First-principles data

RPBE gives W diffusion along the coincidence interface of Mo(001) with TiN(001) (8:9 heterointerface supercell, azimuthal angle 45°, misfit strain of -0.7% and -0.7% accommodated in TiN) (remark: the same calculation in r2SCAN missed its lab check; an idealized interface) an excess energy of W on a substitutional site over the most favorable W configuration there of 0.00 eV, a relative stability of the W_Mo–V_Mo pair (energy above the most stable W state there) of 0.38 eV and an interstitial or interstitialcy W defect energy, with the most stable W state there as zero of 1.64 eV.
r²SCAN gives W diffusion along the (10-11)[1-210] symmetric tilt grain boundary in hcp Ru (remark: this method missed its lab check) an excess energy of W on a substitutional site over the most favorable W configuration there of 0.00 eV and a relative stability of the W_Ru–V_Ru pair (energy above the most stable W state there) of 2.00 eV.
RPBE gives tungsten diffusion along the CSL heterointerface of Rh(111) and Al-terminated α-phase Al₂O₃(0001) (3:1 heterointerface supercell, azimuthal angle 30°, misfit strain of -2.2% and -2.2% accommodated in Al₂O₃) (remark: the same calculation in r2SCAN missed its lab check; an idealized interface; the cell's two interfaces act on each other across the thin layer) an excess energy of W on a substitutional site over the most favorable W configuration there of 0.00 eV and a relative stability of the W_Rh–V_Rh pair (energy above the most stable W state there) of 0.77 eV.